ωB97X-D3(BJ) gives gaseous GeH3(iBu) (name: isobutylgermane) a distance between the central Ge atom and a coordinating H atom of 1.540 Å, a distance between the central Ge atom and a coordinating C atom of 1.956 Å, a C-Ge-H bond angle (min.) of 110 degrees, a widest C–Ge–H angle of 112 degrees, a H-Ge-H bond angle (min.) of 108 degrees and a widest H–Ge–H angle of 109 degrees.

B3LYP-D4/C-PCM gives the first transition state in the aqueous cleavage of the Ge-H bond of Ge(GeH3)(OH)2-H (a cluster model of germanium) by F⁻ (3 further explicit waters, etchant at 1 mol/L, associative path; at this point: Ge-F forms) a distance between the central Ge and the leaving H of 1.537 Å, a magnitude of the unstable-mode frequency of 61 1/cm, a Ge-F distance (forming bond) of 2.605 Å and an attack angle relative to the bond to the leaving group of 81 degrees.

B3LYP-D4/C-PCM predicts that the transition state in the aqueous oxidation of the Ge-H bond of GeH2(SiH3)-H (a cluster model of SiGe) by peracetic acid (3 further explicit waters, etchant at 1 mol/L, one-step oxidation; at this point: Ge-O forms, H-O forms, Ge-H breaks and O-O breaks) has a distance between the central Ge and the leaving H of 1.637 Å, a magnitude of the unstable-mode frequency of 790 1/cm, a Ge-O distance (forming bond) of 2.976 Å and an attack angle relative to the bond to the leaving group of 10 degrees.

B3LYP-D4/C-PCM gives the first intermediate in the aqueous cleavage of the Ge-H bond of Ge(GeH3)F2-H (a cluster model of germanium) by F⁻ (3 further explicit waters, etchant at 1 mol/L, associative path; at this point: adduct) a distance between the central Ge and the leaving H of 1.533 Å.

ωB97X-D3(BJ) predicts that the GeH4 + Al(CH3)3 → GeH3CH3 + AlH(CH3)2 ligand-exchange transition state in the gas phase (singlet reaction channel) has a distance between the Ge and H atoms of the bond being broken of 1.81 Å, a Mayer bond index of the breaking Ge···H bond of 0.40, a distance between the Al and C atoms of the bond being broken of 2.10 Å, a Mayer bond index of the breaking Al···C bond of 0.64, a Ge-C distance (forming bond) of 2.34 Å and a Mayer bond order of the forming Ge-C bond of 0.48.

B3LYP-D4/C-PCM gives the second transition state in the aqueous cleavage of the Ge-H bond of Ge(GeH3)(OH)2-H (a cluster model of germanium) by HF2⁻ (3 further explicit waters, etchant at 1 mol/L, associative path; at this point: Ge-H breaks and H transfer) a distance between the central Ge and the leaving H of 1.954 Å and a magnitude of the unstable-mode frequency of 462 1/cm.

B3LYP-D4/C-PCM predicts that the transition state in the aqueous cleavage of the Ge-H bond of GeH(SiH3)2-H (a cluster model of SiGe) by water (3 further explicit waters, in pure water, direct path with no adduct; at this point: Ge-O forms, Ge-H breaks and 4 H transfers) has a distance between the central Ge and the leaving H of 1.812 Å, a magnitude of the unstable-mode frequency of 259 1/cm, a Ge-O distance (forming bond) of 2.097 Å and an attack angle relative to the bond to the leaving group of 172 degrees.

B3LYP-D4/C-PCM predicts that the transition state in the aqueous cleavage of the Ge-H bond of Ge(GeH3)3-H (a cluster model of germanium) by HF (3 further explicit waters, etchant at 1 mol/L, direct path with no adduct; at this point: Ge-F forms, Ge-H breaks and H transfer) has a distance between the central Ge and the leaving H of 1.786 Å, a magnitude of the unstable-mode frequency of 1073 1/cm, a Ge-F distance (forming bond) of 2.127 Å and an attack angle relative to the bond to the leaving group of 179 degrees.

B3LYP-D4/C-PCM gives the first transition state in the aqueous cleavage of the Ge-H bond of Ge(SiH3)(OH)2-H (a cluster model of SiGe) by OH⁻ (3 further explicit waters, etchant at 1 mol/L, associative path; at this point: Ge-O forms and H transfer) a distance between the central Ge and the leaving H of 1.538 Å, a magnitude of the unstable-mode frequency of 768 1/cm, a Ge-O distance (forming bond) of 2.853 Å and an attack angle relative to the bond to the leaving group of 76 degrees.

B3LYP-D4/C-PCM gives the second transition state in the aqueous cleavage of the Ge-H bond of GeH(GeH3)2-H (a cluster model of germanium) by OH⁻ (3 further explicit waters, etchant at 1 mol/L, direct path with no adduct; at this point: H transfer) a distance between the central Ge and the leaving H of 3.361 Å and a magnitude of the unstable-mode frequency of 1286 1/cm.

B3LYP-D4/C-PCM gives the transition state in the aqueous cleavage of the Ge-H bond of GeH2(GeH3)-H (a cluster model of germanium) by F⁻ (3 further explicit waters, etchant at 1 mol/L, direct path with no adduct; at this point: Ge-F forms, Ge-H breaks and H transfer) a distance between the central Ge and the leaving H of 2.088 Å, a magnitude of the unstable-mode frequency of 585 1/cm, a Ge-F distance (forming bond) of 1.894 Å and an attack angle relative to the bond to the leaving group of 176 degrees.